First-principles data

r2SCAN gives the (101̄) surface of KSH (potassium hydrosulfide) (P2₁/m, #11) a surface energy of 0.20 J/m².
r2SCAN+rVV10 gives NaNbTe₂(101̄0) (P6₃/mmc, #194) a surface energy of 0.61 J/m².
r2SCAN gives the (201) surface of TaPt7 (P4/mmm) a surface energy of 1.84 J/m².
r2SCAN gives the (01-15) surface of LuHf2N2 (R-3m) a surface energy of 1.56 J/m².
r2SCAN gives Au₅Zn(0001) (R32, #155) a surface energy of 0.86 J/m².
r2SCAN predicts that YOsIr(101) (Amm2, #38) has a surface energy of 2.10 J/m².
r2SCAN gives Ta₂V₃B₁₂(001) (C2/m, #12) a surface energy of 1.05 J/m².
r2SCAN gives La₁₂AuTa₃O₂₈(110) (P2/m, #10) (remark: may be polar) a surface energy of 1.05 J/m².
r2SCAN+rVV10 predicts that Mg₅Al₂Te₈(111) (I4̄m2, #119) (remark: perhaps lowered by a distortion) has a surface energy of 0.51 J/m².
r2SCAN gives MgTi₆Ru₇(022̄1) (R3̄, #148) a surface energy of 2.84 J/m².
r2SCAN gives PaV₂Si₂C(001) (I4/mmm, #139) a surface energy of 1.88 J/m².
r2SCAN predicts that the (101̄0) surface of NiP (nickel monophosphide) (P6₃/mmc, #194) (spin polarization neglected) has a surface energy of 1.02 J/m².
r2SCAN+rVV10 gives GaSCl(101̄3) (P3m1, #156) a surface energy of 0.35 J/m².
r2SCAN+rVV10 predicts that the (10-14) surface of Ge2TeSe (R3m) has a surface energy of 0.39 J/m².
r2SCAN+rVV10 gives cubic boron nitride(331) (remark: may be polar) a surface energy of 4.35 J/m².
r2SCAN gives MgFe₂Ir₄Be(101) (I4₁/amd, #141) a surface energy of 2.53 J/m².
r2SCAN predicts that MgPd₈Sb₂(100) (Immm, #71) has a surface energy of 1.27 J/m².
r2SCAN predicts that Ba₃MgSi₂O₈(112̄1) (P3̄, #147) has a surface energy of 1.13 J/m².
r2SCAN gives Zn₂Ti₃O₈(101̄0) (P6₃mc, #186) a surface energy of 1.16 J/m².
r2SCAN gives NiPtAl₂(110) (Fm3̄m, #225) (spin polarization neglected) a surface energy of 1.42 J/m².
r2SCAN predicts that the (30-1) surface of Hf5Ta3N12 (Pm) has a surface energy of 1.29 J/m².
r2SCAN predicts that W₅Si₆(001) (I4/mmm, #139) has a surface energy of 2.43 J/m².
r2SCAN predicts that the (010) surface of Nd7ThRu8O24 (Pm) has a surface energy of 1.60 J/m².
r2SCAN gives the (110) surface of BiMg2VO6 (Cmcm) a surface energy of 0.92 J/m².
r2SCAN gives BaIn₃Ta₄O₁₂(101̄1) (R3̄m, #166) a surface energy of 0.96 J/m².
r2SCAN predicts that Mg₂Co₅SiB₂(311) (P4/mbm, #127) (spin polarization neglected) has a surface energy of 2.51 J/m².
r2SCAN predicts that Mg₅Rh₄Hg₂(001) (I4/mmm, #139) has a surface energy of 0.48 J/m².
r2SCAN gives Y₂Pb₃O₂(105) (I4/mmm, #139) a surface energy of 0.54 J/m².
r2SCAN predicts that the (001) surface of SrHfAsN (P4/nmm) has a surface energy of 0.43 J/m².
r2SCAN predicts that HfZrC(011̄2) (P3m1, #156) has a surface energy of 1.88 J/m².
r2SCAN gives Lu₂Zn₆Th₂O₆S₇(001) (P4̄m2, #115) a surface energy of 0.74 J/m².
r2SCAN+rVV10 predicts that Li₁₂Ag₁₂Cu₁₀Se₃I₃₂(0001) (P3, #143) (remark: perhaps lowered by a distortion) has a surface energy of 0.26 J/m².